DFT results

At the optB88-vdW level, Al2PSb in R3m (remark: without LO-TO splitting) shows a highest Γ-point phonon frequency of 423 cm-1.

At the LDA level, AuIn3P2Te2 in P-4m2, #115 shows a bulk modulus B_0 of 62 GPa.

According to HSE06, BaVNiP2 in I-4m2, #119 has a N(E) within ~0.2 eV of E_F of 0.161 states/eV per atom, a spin polarisation near the Fermi level of 67.31 % and a largest atomic spin magnetic moment of 1.615 μB.

According to PBEsol on HSE06 bands+SOC, YSc2InN4 in Pmm2 has a directionally averaged electron mobility at 300 K of 350.2 cm² V⁻¹ s⁻¹, an average electron mobility in the strained plane at 300 K of 468.3 cm² V⁻¹ s⁻¹, an out-of-plane electron mobility at 300 K under in-plane strain of 114.0 cm² V⁻¹ s⁻¹, an orientation-averaged mobility of holes at 300 K of 121.7 cm² V⁻¹ s⁻¹, a hole mobility at 300 K averaged over directions in the strained plane of 80.40 cm² V⁻¹ s⁻¹ and a 300 K hole mobility in the direction normal to the strained plane of 204.3 cm² V⁻¹ s⁻¹.